Computed values

Calculations on Al1 N2 Ti1(11-20) surface [R-3m] (film 7.2 angstroms in thickness) with MEAM (force field) yield a surface formation energy of 2.62 J m-2.
With SevenNet-0 (machine-learned potential), we obtain for Ag1 Cu9(100) surface [Cmmm] (film 5.5 angstroms in thickness) a surface formation energy of 1.34 J m-2.
Calculations on the (100) surface of Cd5S4Se [I-4] (18.6 Å film) with DFT-LDA (remark: doubtful: it includes the strain energy of another functional's geometry) yield a surface formation energy of 0.86 J m-2.
Calculations on Co1 Cr1 Rh2(100) surface [I4/mmm] (film 5.6 angstroms in thickness) with DFT (PBEsol) (remark: doubtful) yield a surface formation energy of 2.97 J m-2.
Calculations on the (010) surface of Ni5Si2 [Cccm] (11.0 Å film) with PET-OMat-S (machine-learned potential) yield a surface formation energy of 2.10 J m-2.
With SevenNet-l3i5 (machine-learned potential), we obtain for Ag2 Al1 Y1(110) surface [Fm-3m] (film 11.9 angstroms in thickness) a surface formation energy of 0.95 J m-2.
Calculations on the (001) surface of AuCuSeS3 [P21/m] (22.9 Å film) with r2SCAN meta-GGA yield a surface formation energy of 0.25 J m-2.
Calculations on the (110) surface of ScPdAuZn [F-43m] (6.8 Å film) with PET-OMAD-S (machine-learned potential) yield a surface formation energy of 1.20 J m-2.
Calculations on As2 Be1 Ge1(110) surface [I-42d] (film 3.8 angstroms in thickness) with HSE06 hybrid DFT yield a surface formation energy of 0.72 J m-2.
Calculations on the (100) surface of Ti5In2Sn [I4/mmm] (6.2 Å film) with DFT-LDA (remark: doubtful: it includes the strain energy of another functional's geometry) yield a surface formation energy of 1.73 J m-2.
With r2SCAN meta-GGA, we obtain for C3 W4(11-20) surface [R-3m] (film 4.5 angstroms in thickness) a surface formation energy of 2.58 J m-2.
Calculations on Ru1 Ti3(110) surface [P4/mmm] (film 6.4 angstroms in thickness) with r2SCAN meta-GGA yield a surface formation energy of 2.11 J m-2.
With SevenNet-l3i5 (machine-learned potential), we obtain for Br6 Ge1 Sc1 Tl1(11-20) surface [P312] (film 7.0 angstroms in thickness) a surface formation energy of 0.08 J m-2.
Calculations on Ga3 N2 P1(11-20) surface [P3m1] (film 6.8 angstroms in thickness) with DFT-LDA (remark: doubtful: it includes the strain energy of another functional's geometry) yield a surface formation energy of 0.92 J m-2.
With HSE06 hybrid DFT, we obtain for the (100) surface of CsLiCdTe2 [I-4m2] (4.6 Å film) a surface formation energy of 0.25 J m-2.
With HSE06 hybrid DFT, we obtain for Li2 Si1 Zn1(0001) surface [P63/mmc] (film 8.1 angstroms in thickness) (remark: doubtful: it includes the strain energy of another functional's geometry) a surface formation energy of 0.42 J m-2.
With DFT-LDA, we obtain for Hf2 In1 Zn1(110) surface [P4/mmm] (film 8.5 angstroms in thickness) a surface formation energy of 1.72 J m-2.
Calculations on Ga1 In6 Sn2(100) surface [C2/m] (film 6.2 angstroms in thickness) with DFT (PBEsol) yield a surface formation energy of 0.48 J m-2.
Calculations on Ag6 Ca1 Y2(10-10) surface [P6/mmm] (film 14.0 angstroms in thickness) with DFT-LDA (remark: doubtful: it includes the strain energy of another functional's geometry) yield a surface formation energy of 1.40 J m-2.
With PET-OMat-S (machine-learned potential), we obtain for In1 Sc1 Se3 Zn1(110) surface [Cmcm] (film 7.5 angstroms in thickness) a surface formation energy of 0.32 J m-2.
Calculations on the (11-20) surface of CaScB4 [P6/mmm] (9.5 Å film) with SCAN+rVV10 (remark: doubtful: it includes the strain energy of another functional's geometry) yield a surface formation energy of 2.24 J m-2.
With optPBE-vdW, we obtain for Co3 Fe2 Ni2(11-20) surface [R3m] (film 3.7 angstroms in thickness) (remark: doubtful: it includes the strain energy of another functional's geometry) a surface formation energy of 2.39 J m-2.
With HSE06 hybrid DFT, we obtain for In1 Ti5(010) surface [Amm2] (film 5.9 angstroms in thickness) (remark: doubtful: it includes the strain energy of another functional's geometry) a surface formation energy of 1.69 J m-2.
Calculations on the (010) surface of CoPTe [P21/c] (14.4 Å film) with PET-OMat-S (machine-learned potential) yield a surface formation energy of 0.83 J m-2.